At the PBEsol level, Si: the Si(001) surface with 3 N and 2 O added, structure aabd9c shows an energy difference ΔE with respect to the starting configuration of 0.78 eV.